Relaxed structures from a DFT study of Li on Al's site in InAl7N8 (Cm)

They can include metastable forms and reference structures, such as a clean host or a free molecule. Learned potentials proposed many of the starting structures, and made any amorphous part.

A periodic cell (Al27In4LiN32, charge +3, atomic moments summing to 0.7 μB), relaxed in r2SCAN with forces of up to 0.51 eV/Å left:
64
Lattice="-5.0701 6.3149 5.4776 5.0701 6.3149 -5.4776 -5.1002 6.3149 -5.4806" pbc="T T T"
Al -0.009 11.074 -8.177
Li -2.219 13.021 -7.477
N -0.737 9.502 -7.422
Al -2.624 15.813 -7.364
N -0.357 12.656 -7.264
Al -2.535 9.252 -7.132
N -3.247 11.686 -6.345
Al -0.022 6.341 -5.452
N 1.926 6.347 -5.492
In -5.048 6.368 -5.482
In 0.051 9.492 -5.463
N 2.136 9.516 -5.463
Al -5.093 15.819 -5.464
N -3.159 15.824 -5.47
N -3.175 9.314 -5.375
Al -5.131 9.435 -5.406
Al -2.51 7.805 -4.469
N -0.654 7.796 -4.486
Al 2.531 7.933 -4.494
N -5.7 10.955 -4.48
N -0.716 11.19 -4.48
N -5.711 14.37 -4.456
N -5.744 17.287 -4.455
N -5.768 8.002 -4.446
Al -2.496 10.764 -4.43
Al -2.459 14.576 -4.335
N 1.827 8.027 -2.79
N -3.131 4.702 -2.74
Al -0.348 4.802 -2.696
Al -5.07 7.934 -2.72
Al -0.005 7.933 -2.74
N -3.173 7.951 -2.717
Al -5.095 11.061 -2.72
N -3.18 11.054 -2.729
Al -0.012 11.101 -2.72
Al -5.102 14.247 -2.705
N -3.191 14.274 -2.693
N -0.817 6.399 -1.978
N -5.796 9.503 -1.976
N -0.71 12.658 -1.954
N 1.67 4.806 -1.917
Al -2.583 12.669 -1.88
Al -2.511 3.195 -1.769
N -0.568 3.172 -1.801
Al -2.743 6.356 -1.812
Al -2.483 9.453 -1.842
N -0.591 9.525 -1.802
Al -7.567 12.611 -1.838
N -5.649 12.654 -1.825
Al -5.066 6.324 0.032
In -0.209 6.367 -0.028
In -5.062 9.482 -0.044
N -2.962 9.479 0
N -8.028 12.623 -0.015
N -3.101 6.353 0.083
Al -2.384 11.099 0.554
Al -7.608 11.099 0.925
Al -2.527 4.757 0.981
N -5.78 7.791 1.003
Al -2.521 7.933 0.986
N -5.705 11.166 1
N -3.172 4.797 2.756
Al -5.076 7.883 2.761
N -3.171 7.895 2.774

A periodic cell (Al27In4LiN32, charge +3, atomic moments summing to 0.6 μB), relaxed in r2SCAN with forces of up to 0.58 eV/Å left:
64
Lattice="-5.0701 6.3149 5.4776 5.0701 6.3149 -5.4776 -5.1002 6.3149 -5.4806" pbc="T T T"
Al 0.029 10.857 -8.284
N -0.746 9.461 -7.405
Al -2.642 9.457 -7.312
Al -2.643 15.802 -7.311
N -0.585 12.629 -7.171
N -1.786 12.628 -7.076
N -3.022 6.315 -5.472
In 0.013 9.457 -5.464
Al -0.046 6.315 -5.412
N 1.899 6.315 -5.429
N -3.197 9.451 -5.443
N 2.106 9.492 -5.448
N -3.198 15.808 -5.442
Al -2.569 7.849 -4.533
N -0.717 7.792 -4.464
Al 2.511 7.896 -4.498
N -5.774 8 -4.457
N -5.774 17.26 -4.457
N -5.72 10.924 -4.435
N -0.717 11.161 -4.442
N -5.719 14.335 -4.436
Al -2.504 10.765 -4.349
Al -2.503 14.494 -4.35
N 1.802 4.57 -2.792
Al -5.041 8.088 -2.807
N 1.802 8.06 -2.792
N -3.183 4.737 -2.691
Al -0.059 4.664 -2.746
N -3.183 7.891 -2.69
Al -0.059 7.967 -2.747
N -3.212 11.023 -2.671
Al -5.123 11.058 -2.672
Al -0.022 11.072 -2.666
Al -5.122 14.201 -2.673
N -3.211 14.238 -2.671
Li 1.601 6.315 -2.097
N -0.607 6.315 -1.956
N -0.742 12.629 -1.95
N -5.816 9.483 -1.928
N -0.623 3.135 -1.792
Al -2.512 3.173 -1.762
Al -2.561 6.314 -1.809
Al -2.513 9.457 -1.763
N -0.625 9.494 -1.792
Al -7.605 12.629 -1.809
N -5.682 12.63 -1.788
Al -2.615 12.63 -1.784
Al -0.045 3.142 0.029
In -0.096 6.314 0.05
In -5.058 9.488 0.012
N -2.964 9.452 0.029
Al -0.046 9.488 0.029
In -0.024 12.63 -0.001
N -3.106 6.315 0.056
Al -4.988 6.314 0.285
Al -7.639 11.096 0.944
Al -2.523 4.711 1.004
N -5.785 7.783 1.036
Al -2.522 7.919 1.004
Al -2.559 11.048 0.979
N -5.786 11.152 1.014
N -3.186 4.778 2.778
Al -5.091 7.872 2.813
N -3.185 7.851 2.778

A periodic cell (Al27In4LiN32, charge +4), relaxed in r2SCAN with forces of up to 0.25 eV/Å left:
64
Lattice="-5.0701 6.3149 5.4776 5.0701 6.3149 -5.4776 -5.1002 6.3149 -5.4806" pbc="T T T"
Al 0.004 11.05 -8.173
N -0.739 9.486 -7.423
N -2.916 12.043 -7.421
Al -2.665 15.845 -7.344
Al -2.534 9.23 -7.159
N -0.34 12.639 -7.245
Li -1.998 13.55 -6.788
In -5.094 6.339 -5.485
N -2.998 6.328 -5.489
In 0.027 9.478 -5.455
N -3.191 15.804 -5.462
Al -0.037 6.326 -5.44
N 1.91 6.321 -5.427
Al -5.138 9.442 -5.427
N -3.19 9.437 -5.434
N 2.115 9.484 -5.402
Al -5.124 15.807 -5.447
Al -2.531 7.83 -4.488
N -0.673 7.787 -4.47
Al 2.537 7.889 -4.453
N -5.76 7.999 -4.456
N -5.694 10.933 -4.45
N -0.738 11.179 -4.463
N -5.691 14.334 -4.447
N -5.749 17.268 -4.434
Al -2.49 10.722 -4.305
Al -2.51 14.592 -4.257
N -3.098 4.69 -2.722
Al -0.516 4.737 -2.724
N 1.927 4.859 -2.67
Al -5.069 7.918 -2.744
N -3.167 7.944 -2.719
Al -0.026 7.907 -2.724
N 1.839 7.965 -2.712
Al -5.121 11.023 -2.676
Al -0.032 11.089 -2.697
Al -5.114 14.213 -2.683
N -3.208 11.018 -2.643
N -3.218 14.246 -2.62
N -0.776 6.361 -1.96
N -5.842 9.444 -1.955
N -0.742 12.638 -1.953
N -0.597 3.138 -1.803
Al -2.735 6.351 -1.793
Al -2.488 9.43 -1.778
N -0.592 9.497 -1.794
Al -7.592 12.608 -1.825
N -5.677 12.628 -1.808
Al -2.611 12.635 -1.805
Al -2.534 3.156 -1.712
In -0.168 6.319 -0.012
N -2.969 9.449 0.043
In -5.067 9.453 -0.029
Al -5.034 6.287 0.071
N -3.094 6.325 0.101
Al -2.449 11.065 0.728
Al -7.647 11.095 0.903
Al -2.519 4.732 1.002
N -5.848 7.749 0.977
Al -2.505 7.904 0.995
N -5.758 11.147 0.964
N -3.196 4.791 2.765
Al -5.107 7.853 2.755
N -3.193 7.875 2.766

A periodic cell (Al55In8LiN64, charge +4), relaxed in r2SCAN with forces of up to 0.18 eV/Å left:
128
Lattice="-10.1702 -6.3149 -0.003 10.1702 -6.3149 0.003 0.0301 -6.3149 10.9582" pbc="T T T"
In -5.075 -9.473 -0.003
N -2.966 -9.463 0.015
Al -0.026 -9.46 0.013
N 1.915 -9.483 0.029
N -8.043 -6.315 0.004
Al -5.092 -6.315 0.046
N -3.144 -6.314 0.031
In -0.001 -6.315 0.011
N 2.101 -6.315 0.003
Al 5.053 -6.315 0.039
N 7.01 -6.315 0.037
In -5.075 -3.157 -0.002
N -2.966 -3.167 0.015
Al -0.026 -3.17 0.013
N 1.915 -3.147 0.029
Al 2.578 -11.057 0.931
Al -7.592 -7.888 0.928
Al 2.532 -7.896 0.938
Al 2.532 -4.734 0.937
Al -2.557 -11.045 0.953
N -0.672 -10.946 0.99
N -0.648 -8.015 1.029
Al -2.535 -7.891 0.968
Al 7.613 -7.899 0.956
N -5.729 -7.782 1.018
N 4.397 -7.785 0.998
N -5.73 -4.848 1.019
N 4.396 -4.845 0.997
Al -2.535 -4.738 0.968
N -0.648 -4.615 1.029
N -0.672 -1.684 0.99
Al 0.103 -10.767 2.599
Al 0.103 -1.862 2.599
Al -5.13 -10.967 2.706
N -3.243 -10.905 2.686
Al 5.041 -7.979 2.709
N 6.928 -8.039 2.69
N 1.914 -11.038 2.768
N -8.256 -7.908 2.764
Al -5.074 -7.857 2.754
Al 0.011 -7.87 2.761
N 1.933 -7.916 2.773
N -3.164 -7.849 2.776
Al -5.074 -4.774 2.754
N -3.164 -4.781 2.775
Al 0.011 -4.761 2.761
N 1.933 -4.715 2.773
Li 6.638 -6.314 3.386
N -0.697 -9.446 3.539
N -5.798 -6.315 3.531
N 4.503 -6.316 3.485
N -0.696 -3.185 3.538
N -0.637 -12.635 3.624
Al 7.578 -9.504 3.63
Al -2.593 -9.442 3.627
Al 2.517 -6.316 3.62
Al 2.51 -12.63 3.651
Al -7.555 -9.472 3.667
Al 2.615 -9.473 3.67
N 4.507 -9.507 3.683
N -5.663 -9.439 3.681
Al -2.472 -6.315 3.656
N -0.543 -6.315 3.688
N -1.77 -12.633 3.905
N 1.939 -12.63 5.52
In -10.108 -9.486 5.467
N -8.016 -9.461 5.496
In 0.062 -9.458 5.47
N 2.154 -9.484 5.499
Al 5.085 -9.508 5.508
N 7.04 -9.506 5.503
Al -5.084 -9.436 5.505
N -3.13 -9.44 5.5
In -5.045 -6.315 5.472
N -2.94 -6.315 5.48
Al 0.036 -6.315 5.518
N 2.04 -6.315 5.506
In 4.833 -6.314 5.508
Al 0.127 -12.629 5.868
Al -2.493 -7.833 6.449
Al 2.608 -14.227 6.464
N -0.7 -14.108 6.509
N -0.7 -11.151 6.509
Al 7.678 -11.112 6.452
Al -7.61 -11.021 6.465
Al 2.607 -11.032 6.465
N -5.684 -10.901 6.509
N 4.463 -10.95 6.503
N -5.707 -7.995 6.5
N 4.486 -8.043 6.511
Al 2.56 -7.923 6.468
N -0.611 -7.782 6.493
N -0.611 -4.848 6.493
Al -2.464 -14.558 6.642
Al -2.464 -10.703 6.641
N 1.912 -14.19 8.237
Al 5.104 -14.216 8.25
N -8.235 -11.067 8.248
N 1.912 -11.07 8.237
Al 5.104 -11.043 8.25
N 7.026 -11.034 8.244
N -3.144 -7.911 8.241
Al 0.022 -7.866 8.245
Al 0.022 -4.763 8.245
N -3.171 -14.234 8.284
Al 0.017 -14.21 8.3
Al -5.088 -11.025 8.275
N -3.171 -11.025 8.284
Al 0.016 -11.049 8.3
N 1.935 -7.877 8.251
Al 5.082 -7.919 8.278
N -0.69 -12.63 8.998
N -5.778 -9.461 9.003
N 4.392 -9.483 9.006
N -0.686 -6.314 9.006
N -0.563 -15.797 9.139
Al 2.51 -15.786 9.145
Al -7.551 -12.629 9.138
N -5.629 -12.629 9.144
Al 2.613 -12.63 9.143
N 4.529 -12.629 9.146
N -0.563 -9.462 9.139
Al 2.51 -9.473 9.145
Al -2.474 -15.83 9.189
Al -2.569 -12.63 9.164
Al 7.596 -12.63 9.155
Al -2.475 -9.43 9.189
In -10.113 -12.63 10.94

A periodic cell (Al55In8LiN64, charge +4), relaxed in r2SCAN with forces of up to 0.19 eV/Å left:
128
Lattice="-10.1702 -6.3149 -0.003 10.1702 -6.3149 0.003 0.0301 -6.3149 10.9582" pbc="T T T"
N -2.967 -9.476 0.02
Al -0.023 -9.482 0.028
N 1.921 -9.491 0.01
N -8.034 -6.326 -0.002
Al -5.106 -6.328 0.034
N -3.151 -6.314 0.025
Al 5.04 -6.301 0.021
N 7.002 -6.307 0.03
N -2.992 -3.16 0.028
Al 0 -3.172 0.034
N 1.924 -3.16 0.017
Al 7.713 -7.874 0.728
Al 2.562 -11.063 0.939
Al -7.607 -7.903 0.943
Al -2.528 -7.893 0.945
Al 2.492 -7.9 0.883
Al -2.532 -4.748 0.95
Al 2.541 -4.736 0.937
Al -2.522 -11.042 0.975
N -0.65 -10.95 1.004
N -0.642 -8.013 1.014
N -5.735 -7.789 1.003
N 4.393 -7.782 0.966
N -5.73 -4.854 1.007
N 4.41 -4.855 1.007
N -0.666 -4.621 1.011
N -0.659 -1.688 1.018
Al -5.089 -11.029 2.725
N -3.217 -10.959 2.725
Al 0.037 -11.05 2.719
N 1.933 -11.042 2.746
N -8.247 -7.933 2.747
Al -5.104 -7.866 2.741
Al 0.018 -7.931 2.745
Al 4.567 -7.896 2.743
N -3.181 -7.838 2.744
Al -5.105 -4.78 2.745
Al 0.009 -4.725 2.733
Al -10.145 -7.902 2.755
N 1.989 -7.923 2.762
N 7.049 -7.791 2.767
N -3.18 -4.774 2.764
N 1.905 -4.706 2.754
N -0.704 -9.5 3.519
N 7.295 -6.921 3.508
N -5.804 -6.317 3.52
N 4.359 -6.269 3.516
N -0.706 -3.157 3.526
Al 2.473 -12.649 3.647
Al -7.559 -9.467 3.635
Al -2.601 -9.391 3.602
Al -2.462 -6.346 3.645
N -0.408 -12.637 3.684
N -5.65 -9.462 3.661
Al 2.557 -9.533 3.674
N 4.51 -9.484 3.674
N -0.534 -6.326 3.662
Al 2.426 -6.272 3.655
Al 7.674 -9.72 3.778
Li -2.016 -11.699 4.144
Al 0.053 -12.668 5.511
N 1.965 -12.643 5.526
In -10.085 -9.484 5.469
N -7.998 -9.478 5.483
N -3.137 -9.454 5.487
In 0.039 -9.485 5.464
N 2.141 -9.493 5.5
Al 5.059 -9.508 5.517
N 7.02 -9.518 5.516
Al -5.102 -9.449 5.487
In -5.071 -6.324 5.459
N -2.948 -6.319 5.465
Al 0.013 -6.325 5.518
N 1.984 -6.32 5.516
In 4.936 -6.321 5.466
Al 2.595 -14.214 6.445
N -0.747 -11.214 6.442
Al 2.581 -11.071 6.448
Al -2.505 -7.84 6.444
N -0.69 -14.101 6.476
Al 7.668 -11.134 6.475
Al -7.604 -11.044 6.45
N 4.453 -10.953 6.495
N -5.668 -10.932 6.488
N -5.705 -8.009 6.492
N 4.485 -8.026 6.491
Al 2.55 -7.917 6.454
N -0.63 -7.799 6.489
N -0.63 -4.849 6.486
Al -2.435 -14.559 6.643
Al -2.468 -10.673 6.686
N 1.918 -14.199 8.229
Al 5.091 -14.224 8.239
N -8.233 -11.078 8.235
Al 0.004 -11.093 8.239
N 1.902 -11.075 8.224
Al 5.088 -11.043 8.241
N 7.013 -11.036 8.248
N -3.152 -7.918 8.245
Al 0.017 -7.883 8.24
N 1.93 -7.886 8.242
Al 0.023 -4.764 8.238
N -3.175 -14.246 8.277
Al 0.021 -14.195 8.251
Al -5.099 -11.036 8.265
N -3.185 -11.02 8.311
Al 5.077 -7.925 8.266
N -0.704 -12.642 8.986
N -5.785 -9.47 8.99
N 4.386 -9.486 8.998
N -0.69 -6.324 9.002
N -0.558 -15.794 9.129
Al 2.497 -15.792 9.126
Al -7.555 -12.641 9.131
N -5.631 -12.637 9.133
Al 2.6 -12.634 9.12
N 4.525 -12.633 9.137
Al 7.598 -12.623 9.127
N -0.569 -9.487 9.134
Al 2.5 -9.486 9.132
Al -2.464 -15.832 9.191
Al -2.573 -12.641 9.155
Al -2.474 -9.445 9.185
In -10.095 -12.621 10.943
In 0.023 -12.628 10.947
N 2.13 -12.624 10.944
In -5.074 -9.486 10.942
In 5.12 -9.48 10.957

A periodic cell (Al27In4LiN32, charge +2), relaxed in r2SCAN with forces of up to 0.66 eV/Å left:
64
Lattice="-5.0701 6.3149 5.4776 5.0701 6.3149 -5.4776 -5.1002 6.3149 -5.4806" pbc="T T T"
Al -0.004 11.058 -8.156
N -2.887 11.937 -7.584
N -0.746 9.483 -7.411
Al -2.658 15.859 -7.325
Al -2.558 9.249 -7.17
N -0.403 12.638 -7.242
Li -2.168 13.401 -6.868
In -5.096 6.34 -5.469
N -2.992 6.326 -5.465
In -4.757 12.637 -5.462
Al -0.048 6.335 -5.422
N 1.907 6.318 -5.422
Al -5.156 9.478 -5.407
N -3.193 9.458 -5.426
In 0.009 9.485 -5.43
N 2.112 9.502 -5.425
Al -5.132 15.783 -5.43
N -3.184 15.812 -5.441
Al -2.549 7.865 -4.478
Al 2.529 7.913 -4.466
N -5.704 10.992 -4.473
N -0.741 11.183 -4.451
N -5.699 14.286 -4.467
N -0.69 7.789 -4.445
N -5.762 8.01 -4.44
Al -2.57 10.927 -4.413
Al -2.587 14.393 -4.364
N -5.753 17.261 -4.427
N 1.814 8.03 -2.753
N -3.127 4.717 -2.695
N 1.865 4.692 -2.74
Al -0.41 4.765 -2.676
Al -5.082 7.916 -2.712
N -3.172 7.923 -2.694
Al -0.039 7.899 -2.69
Al -5.127 11.039 -2.704
N -3.21 11.029 -2.659
Al -0.041 11.085 -2.7
Al -5.122 14.219 -2.701
N -3.216 14.253 -2.634
N -5.833 9.468 -1.941
N -0.744 12.639 -1.935
N -0.599 3.144 -1.793
N -0.717 6.35 -1.848
Al -2.504 9.453 -1.803
N -0.605 9.503 -1.782
Al -7.599 12.614 -1.816
N -5.681 12.635 -1.792
Al -2.621 12.64 -1.802
Al -2.533 3.166 -1.749
Al -2.639 6.348 -1.749
N -2.971 9.44 0.029
In -5.085 9.457 0.001
Al -5.076 6.304 0.072
N -3.155 6.326 0.089
Al -2.462 11.048 0.752
Al -7.643 11.082 0.949
Al -2.487 4.775 0.97
N -5.831 7.769 1.012
Al -2.478 7.863 0.961
N -5.751 11.162 1.012
N -3.192 4.798 2.758
Al -5.113 7.861 2.766
N -3.188 7.866 2.76

A periodic cell (Al27In4LiN32, charge +3, atomic moments summing to 0.5 μB), relaxed in r2SCAN with forces of up to 0.47 eV/Å left:
64
Lattice="-5.0701 6.3149 5.4776 5.0701 6.3149 -5.4776 -5.1002 6.3149 -5.4806" pbc="T T T"
Al -0.003 11.051 -8.17
N -2.877 11.992 -7.506
N -0.745 9.485 -7.416
Al -2.66 15.854 -7.338
Al -2.551 9.252 -7.17
N -0.4 12.633 -7.25
Li -2.101 13.485 -6.809
In -5.099 6.335 -5.475
N -2.995 6.324 -5.477
In -4.958 12.636 -5.474
N -3.185 15.808 -5.453
Al -0.044 6.328 -5.431
N 1.908 6.322 -5.425
N -3.194 9.447 -5.429
Al -5.15 9.462 -5.416
In 0.019 9.477 -5.444
N 2.116 9.5 -5.416
Al -5.13 15.793 -5.438
Al -2.545 7.845 -4.48
N -0.686 7.786 -4.455
Al 2.534 7.905 -4.467
N -5.705 10.968 -4.465
N -0.742 11.176 -4.458
N -5.703 14.305 -4.459
N -5.761 8.004 -4.449
Al -2.535 10.828 -4.361
N -5.754 17.261 -4.435
Al -2.552 14.491 -4.308
N -3.123 4.71 -2.7
Al -0.402 4.753 -2.699
N 1.893 4.777 -2.707
Al -5.081 7.914 -2.727
N -3.173 7.925 -2.698
Al -0.032 7.901 -2.707
N 1.827 7.994 -2.742
Al -5.126 11.032 -2.693
N -3.211 11.024 -2.651
Al -0.039 11.084 -2.701
Al -5.124 14.218 -2.692
N -3.222 14.251 -2.625
N -0.729 6.348 -1.892
N -5.838 9.458 -1.95
N -0.741 12.638 -1.945
N -0.594 3.144 -1.798
Al -2.662 6.345 -1.767
Al -2.498 9.443 -1.79
N -0.599 9.498 -1.789
Al -7.597 12.613 -1.822
N -5.68 12.631 -1.8
Al -2.614 12.639 -1.802
Al -2.53 3.166 -1.734
N -2.971 9.442 0.037
In -5.078 9.455 -0.015
Al -5.067 6.292 0.068
N -3.143 6.325 0.086
Al -2.462 11.057 0.749
Al -7.642 11.092 0.939
Al -2.506 4.765 0.981
N -5.842 7.758 0.992
Al -2.498 7.875 0.975
N -5.752 11.153 0.994
N -3.197 4.794 2.76
Al -5.113 7.859 2.758
N -3.194 7.872 2.764

A periodic cell (Al55In8LiN64, charge +3, atomic moments summing to 0.6 μB), relaxed in r2SCAN with forces of up to 0.11 eV/Å left:
128
Lattice="-10.1702 -6.3149 -0.003 10.1702 -6.3149 0.003 0.0301 -6.3149 10.9582" pbc="T T T"
In -5.079 -9.473 -0.002
N -2.969 -9.456 0.006
Al -0.031 -9.482 0.034
N 1.914 -9.488 0.006
In -10.141 -6.307 0.006
N -8.042 -6.32 0.001
Al -5.105 -6.318 0.041
N -3.151 -6.301 0.03
Al 5.03 -6.297 0.007
N -2.996 -3.166 0.004
Al -0.008 -3.161 0.044
N 1.92 -3.151 0.019
Al 7.683 -7.868 0.718
Al 2.552 -11.057 0.95
Al -7.609 -7.896 0.95
Al 2.479 -7.895 0.89
N 4.361 -7.778 0.938
Al 2.537 -4.734 0.934
Al -2.544 -11.023 0.972
N -0.664 -10.944 1.011
N -0.647 -8.007 1.013
Al -2.533 -7.888 0.957
N -5.735 -7.781 1.007
N 4.402 -4.851 0.993
N -5.734 -4.845 1.014
Al -2.533 -4.732 0.965
N -0.664 -4.615 1.019
N -0.685 -1.691 1.033
N 6.759 -7.677 2.525
Al -5.083 -11.011 2.714
Al 0.004 -11.045 2.747
N -3.243 -10.913 2.687
N -8.252 -7.925 2.748
Al -5.094 -7.86 2.748
Al 0.012 -7.921 2.747
Al 4.67 -7.856 2.708
Al 0.025 -4.739 2.738
Al 0.011 -14.218 2.775
N 1.92 -11.031 2.752
N 1.962 -7.911 2.755
N -3.174 -7.838 2.757
Al -5.096 -4.755 2.753
N -3.164 -4.746 2.789
N 1.915 -4.711 2.751
N -0.694 -9.474 3.517
N -5.803 -6.301 3.518
N 4.353 -6.256 3.512
Al 2.464 -12.638 3.649
Al -7.564 -9.463 3.635
Al -2.592 -9.438 3.599
N 7.284 -7.78 3.605
Al -2.466 -6.348 3.648
N -0.65 -3.189 3.551
N -0.43 -12.64 3.689
Li -2.301 -12.199 3.663
Al 2.565 -9.507 3.66
N 4.513 -9.453 3.661
N -5.663 -9.45 3.661
N -0.539 -6.322 3.667
Al 2.438 -6.28 3.651
Al 7.737 -9.743 3.861
In 5.013 -6.329 5.439
Al 0.016 -12.645 5.498
N 1.951 -12.64 5.527
In -10.07 -9.482 5.503
N -7.989 -9.48 5.49
Al -5.099 -9.452 5.481
N -3.141 -9.451 5.488
In 0.04 -9.485 5.455
N 2.149 -9.483 5.495
Al 5.056 -9.511 5.514
In -5.068 -6.323 5.458
N -2.946 -6.331 5.473
Al 0.013 -6.329 5.518
N 1.978 -6.32 5.512
N 7.017 -9.587 5.582
Al 2.593 -14.206 6.441
Al -7.59 -11.055 6.443
Al 2.57 -11.068 6.443
Al -2.505 -7.861 6.436
Al 2.56 -7.908 6.445
N -0.705 -14.094 6.478
N -0.708 -11.193 6.475
Al 7.67 -11.161 6.5
N 4.442 -10.954 6.493
N -5.661 -10.949 6.474
N -5.707 -8.011 6.487
N 4.496 -8.015 6.484
N -0.63 -7.8 6.492
N -0.627 -4.859 6.497
Al -2.451 -14.563 6.639
Al -2.456 -10.718 6.626
Al 0.014 -14.189 8.25
N 1.912 -14.197 8.227
N -8.229 -11.078 8.231
Al 0.009 -11.082 8.247
N 1.906 -11.069 8.23
Al -5.09 -11.04 8.249
Al 5.082 -11.042 8.238
Al -5.079 -7.911 8.228
N -3.152 -7.919 8.239
Al 0.019 -7.881 8.24
N 1.936 -7.881 8.238
Al 0.027 -4.768 8.245
N -3.177 -14.242 8.279
N -3.174 -11.028 8.275
N 7.008 -11.044 8.261
Al 5.077 -7.92 8.264
N -0.704 -12.635 8.99
N -5.785 -9.476 8.978
N 4.386 -9.482 8.997
N -0.686 -6.325 9.01
N -0.559 -15.793 9.128
Al 2.496 -15.791 9.122
Al -7.556 -12.637 9.135
N -5.63 -12.633 9.137
Al 2.594 -12.631 9.118
N 4.516 -12.635 9.125
Al 7.599 -12.628 9.125
N -0.564 -9.479 9.143
Al 2.5 -9.48 9.134
Al -2.466 -15.83 9.187
Al -2.574 -12.635 9.155
Al -2.472 -9.453 9.161
N 2.118 -12.619 10.94
In -5.082 -9.483 10.934
In 0.013 -12.622 10.951
N 7.022 -12.609 10.958

A periodic cell (Al55In8LiN64, charge +3, atomic moments summing to 0.5 μB), relaxed in r2SCAN with forces of up to 0.17 eV/Å left:
128
Lattice="-10.1702 -6.3149 -0.003 10.1702 -6.3149 0.003 0.0301 -6.3149 10.9582" pbc="T T T"
N -2.964 -9.472 0.012
Al -0.022 -9.478 0.033
N 1.925 -9.483 0.017
N -8.036 -6.322 0.003
Al -5.106 -6.326 0.036
N -3.151 -6.315 0.03
Al 5.043 -6.302 0.03
N 7.006 -6.308 0.032
N -2.988 -3.167 0.016
Al 0.001 -3.171 0.037
N 1.928 -3.16 0.022
In 5.092 -3.167 0.003
Al 7.713 -7.882 0.728
Al 2.559 -11.058 0.946
Al -7.607 -7.902 0.948
Al -2.528 -7.895 0.95
Al 2.502 -7.895 0.909
Al 2.544 -4.738 0.949
Al -2.525 -11.036 0.975
N -0.651 -10.945 1.011
N -0.642 -8.01 1.022
N -5.734 -7.789 1.007
N 4.404 -7.781 0.988
N -5.733 -4.852 1.01
N 4.413 -4.856 1.018
Al -2.53 -4.748 0.952
N -0.661 -4.62 1.018
N -0.657 -1.689 1.02
Al -5.094 -11.04 2.747
Al 0.029 -11.04 2.732
N -3.224 -10.94 2.718
Al -5.104 -7.87 2.748
N 6.999 -7.865 2.743
Al -5.108 -4.777 2.75
Al 0.015 -4.729 2.745
N 1.93 -11.034 2.753
Al -10.148 -7.904 2.76
N -8.247 -7.932 2.751
Al 0.019 -7.919 2.756
N 1.976 -7.911 2.773
Al 4.651 -7.884 2.767
N -3.182 -7.84 2.75
N -3.183 -4.776 2.764
N 1.915 -4.715 2.767
N 7.312 -6.963 3.439
N -0.7 -9.488 3.527
N -5.806 -6.317 3.524
N -0.706 -3.159 3.531
Al -7.561 -9.469 3.645
Al -2.598 -9.397 3.616
N 4.391 -6.28 3.58
N -0.401 -12.636 3.687
Al 2.47 -12.644 3.652
N -5.654 -9.459 3.667
Al 2.561 -9.514 3.675
N 4.51 -9.486 3.676
Al -2.47 -6.344 3.653
N -0.551 -6.321 3.666
Al 2.472 -6.278 3.691
Al 7.664 -9.712 3.776
Li -2.087 -11.785 4.123
Al 0.046 -12.658 5.52
In -4.896 -12.632 5.475
N 1.964 -12.638 5.53
In -10.094 -9.48 5.483
N -8.001 -9.482 5.49
Al -5.107 -9.463 5.498
N -3.139 -9.452 5.495
In 0.038 -9.478 5.478
N 2.147 -9.478 5.505
Al 5.052 -9.487 5.525
N 7.018 -9.508 5.517
In -5.073 -6.322 5.467
N -2.952 -6.315 5.476
Al 0.004 -6.321 5.522
N 1.948 -6.316 5.518
Al 2.591 -14.217 6.448
Al -7.577 -11.072 6.432
Al -2.51 -7.852 6.448
Al 2.581 -7.881 6.437
N -0.694 -14.094 6.479
N -0.735 -11.203 6.455
Al 2.579 -11.059 6.451
Al 7.661 -11.11 6.475
N -5.665 -10.965 6.473
N 4.451 -10.945 6.499
N -5.709 -8.011 6.496
N 4.493 -7.983 6.474
N -0.638 -7.793 6.495
N -0.639 -4.846 6.492
Al -2.488 -14.441 6.579
Al -2.513 -10.778 6.629
Al 0.009 -14.194 8.247
N 1.912 -14.196 8.233
Al 5.091 -14.224 8.242
N -8.227 -11.077 8.231
Al -0.001 -11.085 8.239
N 1.902 -11.072 8.231
Al 5.088 -11.038 8.245
Al 0.022 -7.878 8.238
N 1.937 -7.88 8.236
Al 0.027 -4.761 8.236
N -3.174 -14.241 8.274
Al -5.104 -11.039 8.253
N -3.185 -11.02 8.308
N 7.008 -11.035 8.252
N -3.155 -7.912 8.25
Al 5.074 -7.917 8.252
N -0.706 -12.637 8.993
N -5.785 -9.47 8.993
N 4.387 -9.48 9.001
N -0.687 -6.32 9.006
N -0.554 -15.793 9.135
Al 2.496 -15.791 9.125
Al -7.554 -12.637 9.132
N -5.632 -12.635 9.142
Al 2.598 -12.633 9.125
N 4.524 -12.632 9.144
Al 7.599 -12.619 9.126
N -0.563 -9.48 9.14
Al 2.501 -9.478 9.13
Al -2.465 -15.818 9.173
Al -2.58 -12.639 9.156
Al -2.472 -9.451 9.165
In -10.099 -12.618 10.949
In -5.072 -9.484 10.944
In 0.027 -12.629 10.951
N 2.134 -12.625 10.952
